DFT results

zinc-blende GaP (space group F-43m), Cr on Ga's site, in its lowest form at each charge
functional: HSE06 hybrid DFT
remark: not checked against measurements
relaxation volume in charge state 0: 0.6 Å³
min. slope of formation energy vs. (001) biaxial tensile strain across orientational variants of the defect, charge 0: -42 meV/%
upper bound over defect orientations of the formation energy change per unit tensile biaxial strain in the (001) plane, defect charge 0: 15 meV/%
strain derivative of the defect formation energy for uniaxial stress along [110] (tensile strain positive), charge state 0, minimum over defect orientations: -56 meV/%
highest slope of formation energy vs. tensile strain among defect orientations, uniaxial stress along [110], charge 0: 15 meV/%

(110) surface of ZnF₂ with one extra ZnF₂ unit, ligand transfer F* + AlCl(CH3)2 → Cl* + AlF(CH3)2, which hands Cl to the added Zn atom (originally bonded to 5 F), 1.65 nm² cell
functional: r²SCAN+rVV10
remark: the product has a lower form
Cl-Zn distance of the newly formed bond in the product: 2.09 Å

V_Si near the SiO₂/4H-SiC(112̄0) interface, 6.8 Å into the 4H-SiC from interface 1, at a site bonded to 4 C
functional: HSE06 hybrid DFT
remark: one site in one model; the defect moves or rebonds away from this site; this method missed its lab check
Fermi contact term of the C1̄3 hyperfine interaction on the highest-spin-density atom, charge state +1: 115.0 MHz

SiClF3 adsorbed on Co/Si-terminated CoSi2(110)
functional: detailed balance with unit sticking on optB88-vdW//rev-vdW-DF2
remark: the same calculation in rev-vdW-DF2 missed its lab check on binding energies
log10(k_des/s⁻¹) at 200 °C: 12.2
log10(k_des/s⁻¹) at 300 °C: 12.7
log10(k_des/s⁻¹) at 400 °C: 13.0

initially bare Cu2O(111), after adsorbing 14.5 HCl per nm², reaction HCl(g) → HCl(surface, split or whole), 1.24 nm² cell
functional: (RPA+rSE)@PBEsol//r²SCAN+rVV10
remark: not checked against measurements; a rebuilt layer, which a real surface needn't reach
integral reaction energy at this coverage, averaged from zero coverage: -1.23 eV

an O vacancy with added H near the interface of HfO2 on Si(001), 1.1 Å into the amorphous HfO2 from interface 1, the upper (001) face of Si against HfO2
functional: r2SCAN meta-GGA
remark: one site in one model; one charge is only metastable; the same calculation in HSE06 missed its lab check
thermodynamic transition level ε(+1/0) relative to the Si valence band maximum: 1.18 eV

the aqueous cleavage of the Hf-N bond of HfF3-NH2 (a cluster model of the oxidised surface of a nitride of Hf) by H2O2 (keeping its O-O bond), 3 further explicit waters, etchant at 1 mol/L, a path on which the metal first binds the new group
functional: B3LYP-D4/C-PCM
remark: this method missed its lab check; the metal has fewer neighbors than in many solids, so may react far more easily than its film; the metal may hold too few waters; ωB97M-V's barriers on metals are below measured ones
Gibbs free energy at 25 °C of the upper point relative to the lower point (points taken from the ωB97M-V barrier): 56.9 kJ mol⁻¹

GaAlAs₂ (P-4m2) doped with cadmium to 6.8×10²⁰ cm⁻³ (6.25% of the aluminum sites), ordered alloy, periodic array of neutral dopants, at the undoped r2SCAN lattice, no spin-orbit coupling
functional: r2SCAN meta-GGA
remark: the same calculation in HSE06 missed its lab check
hole optical effective mass along c from the rigid bands of the pristine host at equal carrier density: 0.482 m0
optical mass m*_opt normal to c (undoped host, rigid bands, same hole concentration): 0.485 m0

amorphous In₂O₃ (a-In₂O₃), In atom (bonded to 6 O; 2.62 Å from the defect) at an O vacancy with one H 2.1 Å away (charge -1; as H on metal; the missing O was bonded to 3 In; the metals nearest to the vacant site are In at 1.6 Å, In at 1.8 Å, In at 2.1 Å, In at 3.6 Å and In at 3.8 Å)
functional: LAK on r²SCAN geometries
remark: such values missed their lab check, which had only other elements; a learned potential made the glass; it may ionize in a larger cell; metals trap two of the electrons, and in HSE06 such forms are almost never as stable as charge +1
¹¹⁵In NMR quadrupolar coupling parameter C_Q: -271 MHz

amorphous In-Ga-Zn oxide (In:Ga:Zn = 10:1:1), In atom (bonded to 6 O; 2.06 Å from the defect) at an O vacancy (charge +2; the missing O was bonded to 4 In; nearest metals In at 2.1 Å, In at 2.2 Å, In at 2.5 Å, In at 2.7 Å and In at 3.0 Å)
functional: r2SCAN meta-GGA
remark: such values missed their lab check, which had only other elements; a learned potential made the glass; includes a lasting rearrangement of the glass
¹¹⁵In NMR quadrupolar coupling parameter C_Q: 123 MHz
electric field gradient asymmetry parameter: 0.69

bilayer of GaSe-type GaInSe2 (Se-In-Ga-Se from the bottom) on ZrSe2 in AbC AccA stacking, sites lettered from the bottom, anions in capitals, strained to a common lattice
functional: optB86b-vdW
remark: not checked against measurements
change in electrostatic potential from the bottom vacuum to the top vacuum: 308.6 mV
interlayer C-mode frequency (rigid-layer approximation): 14.2 cm-1
interlayer breathing frequency ω_LB in the rigid-layer model: 28.8 cm-1

aqueous MoO₂(OH)-OMoO₂OH + HF₂⁻ reaction (Mo–O cleavage, MoO₃ cluster model), 3 further explicit waters, etchant at 1 mol/L, a path on which the metal first binds the new group
functional: ωB97M-V/SMD//B3LYP-D4
remark: this method missed its lab check; includes the metal's uptake of water; the metal may hold too few waters; forms with a further bridge, which can be much lower, were left out
ΔG of the product complex vs. separated reactants (25 °C): -40.8 kJ mol⁻¹